Computed values

## rearranged WH2Cl4⁺ → WH2Cl3 + Cl⁺ (gas phase)
ωB97M-V//ωB97X-D3(BJ) results
remark: not checked against measurements; a structure keeps a stray imaginary mode
dissociation energy at 0 K: 7.94 eV

## gas-phase dissociation Hf(NMe2)(OEt)⁻ → Hf(NMe2) + OEt⁻
ωB97M-V//ωB97X-D3(BJ) results
remark: not checked against measurements; more diffuse functions might bind the anion more
dissociation energy at 0 K: 3.54 eV

## the gas-phase dissociation AlCpH⁻ (rearranged) → AlH + Cp⁻
ωB97M-V//ωB97X-D3(BJ) results
remark: not checked against measurements
dissociation energy at 0 K: 1.44 eV

## gas-phase dissociation SiCl4(NHMe2)⁺ (in loosely held pieces) → SiCl4⁺ + HNMe2
ωB97M-V//ωB97X-D3(BJ) results
remark: not checked against measurements
dissociation energy at 0 K: 3.54 eV

## gas-phase reaction MoH2Cl2⁻ → MoH2Cl + Cl⁻
ωB97M-V//ωB97X-D3(BJ) results
remark: not checked against measurements
dissociation energy at 0 K: 2.83 eV

## gas-phase dissociation CuMe⁻ → Cu⁻ + CH3
ωB97M-V//ωB97X-D3(BJ) results
remark: not checked against measurements
dissociation energy at 0 K: 1.67 eV

## reaction WClBr4⁺(g) → WBr4(g) + Cl⁺(g)
ωB97M-V//ωB97X-D3(BJ) results
remark: not checked against measurements; far from the other functionals
dissociation energy at 0 K: 6.95 eV

## gas-phase reaction SiBrI⁻ → SiI + Br⁻
ωB97M-V//ωB97X-D3(BJ) results
remark: not checked against measurements
dissociation energy at 0 K: 1.93 eV

## reaction PF2Br⁺(g) → PFBr(g) + F⁺(g)
ωB97M-V//ωB97X-D3(BJ) results
remark: not checked against measurements
dissociation energy at 0 K: 12.30 eV

## gas-phase dissociation ReO2Me⁺ → Re(O)Me + O⁺
ωB97M-V//ωB97X-D3(BJ) results
remark: not checked against measurements
dissociation energy at 0 K: 11.41 eV

## gas-phase dissociation NiCp(allyl)⁻ → Ni(allyl) + Cp⁻
ωB97M-V//ωB97X-D3(BJ) results
remark: not checked against measurements
dissociation energy at 0 K: 2.44 eV

## gas-phase dissociation AsMe2(SMe)⁺ → AsMe(SMe) + CH3⁺
ωB97M-V//ωB97X-D3(BJ) results
remark: not checked against measurements
dissociation energy at 0 K: 4.38 eV

## reaction Si(SiH3)F2⁺(g) → Si(SiH3)F⁺(g) + F(g)
ωB97M-V//ωB97X-D3(BJ) results
remark: not checked against measurements
dissociation energy at 0 K: 6.13 eV

## reaction IrH(PF3)⁺(g) → Ir(PF3)⁺(g) + H(g)
ωB97M-V//ωB97X-D3(BJ) results
remark: not checked against measurements; unsure, as CCSD(T) disagrees; includes a large, rough spin-orbit shift
dissociation energy at 0 K: 3.02 eV

## reaction SiH2(PH3)⁺(g) → SiH(PH3)(g) + H⁺(g)
ωB97M-V//ωB97X-D3(BJ) results
remark: not checked against measurements
dissociation energy at 0 K: 9.21 eV

## the gas-phase dissociation SeCl(NH2)⁻ (in loosely held pieces) → Se(NH2) + Cl⁻
ωB97M-V//ωB97X-D3(BJ) results
remark: not checked against measurements
dissociation energy at 0 K: 0.73 eV

## gas-phase dissociation NsBu2⁺ (rearranged) → CH3CH2CH(CH3)NC(CH3)CH2CH3 + H⁺, parent molecule: di-sec-butylaminyl radical
ωB97M-V//ωB97X-D3(BJ) results
remark: not checked against measurements
dissociation energy at 0 K: 10.16 eV

## reaction NHCl2⁺(g) → NHCl(g) + Cl⁺(g)
ωB97M-V//ωB97X-D3(BJ) results
remark: not checked against measurements
dissociation energy at 0 K: 5.54 eV

## gas-phase reaction WOS2⁻ → WOS + S⁻
ωB97M-V//ωB97X-D3(BJ) results
remark: not checked against measurements; a ground state's spin is unsure; spin-contaminated
dissociation energy at 0 K: 6.21 eV

## gas-phase dissociation Co(CO)(NO)(NCMe)⁻ → Co(NO)(NCMe)⁻ + CO, NCMe: acetonitrile
ωB97M-V//ωB97X-D3(BJ) results
remark: not checked against measurements; spin-contaminated; the ion is at best metastable
dissociation energy at 0 K: 0.45 eV

## gas-phase dissociation BCl(NMe2)2⁺ → B(NMe2)2 + Cl⁺
ωB97M-V//ωB97X-D3(BJ) results
remark: not checked against measurements
dissociation energy at 0 K: 10.34 eV

## the gas-phase dissociation SOBr2⁻ → SBr2 + O⁻
ωB97M-V//ωB97X-D3(BJ) results
remark: not checked against measurements
dissociation energy at 0 K: 5.33 eV

## gas-phase dissociation Pt(O2CH)2⁺ → Pt(O2CH) + O2CH⁺ (rearranged)
ωB97M-V//ωB97X-D3(BJ) results
remark: not checked against measurements
dissociation energy at 0 K: 2.66 eV

## gas-phase dissociation Zn(vinyl)2⁺ → Zn(vinyl) + C2H3⁺
ωB97M-V//ωB97X-D3(BJ) results
remark: not checked against measurements
dissociation energy at 0 K: 2.98 eV

## gas-phase dissociation AlCl2(OiPr)⁻ → AlCl2 + OiPr⁻
ωB97M-V//ωB97X-D3(BJ) results
remark: not checked against measurements
dissociation energy at 0 K: 4.03 eV

## the gas-phase dissociation Ni(CO)2(NH3)⁺ → Ni(CO)(NH3) + CO⁺
ωB97M-V//ωB97X-D3(BJ) results
remark: not checked against measurements; unsure, as CCSD(T) disagrees; the double hybrid and the other functionals disagree
dissociation energy at 0 K: 8.88 eV

## gas-phase dissociation Ir(EtCp)(C2H4)2⁻ → Ir(C2H4)2 + EtCp⁻
ωB97M-V//ωB97X-D3(BJ) results
remark: not checked against measurements; the ion is at best metastable
dissociation energy at 0 K: 1.52 eV

## fragmentation of gas-phase SiOF(OH)⁺ to OH⁺ and neutral SiOF
ωB97M-V//ωB97X-D3(BJ) results
remark: not checked against measurements
dissociation energy at 0 K: 7.39 eV

## the gas-phase dissociation Si(OH)3(OMe)⁺ → Si(OH)3 + OCH3⁺ (rearranged)
ωB97M-V//ωB97X-D3(BJ) results
remark: not checked against measurements
dissociation energy at 0 K: 2.59 eV

## gas-phase dissociation InCl3(AsH3)⁺ (in loosely held pieces) → InCl3 + AsH3⁺
ωB97M-V//ωB97X-D3(BJ) results
remark: not checked against measurements; DFT may falsely share the charge between the ion's pieces
dissociation energy at 0 K: 0.75 eV

## gas-phase dissociation Mo(acac)⁺ → Mo + acac⁺ (rearranged), acac: acetylacetonato
ωB97M-V//ωB97X-D3(BJ) results
remark: not checked against measurements
dissociation energy at 0 K: 6.11 eV

## gas-phase reaction CH3OO⁻ → O2 + CH3⁻, parent molecule: methylperoxyl radical
ωB97M-V//ωB97X-D3(BJ) results
remark: not checked against measurements
dissociation energy at 0 K: 2.33 eV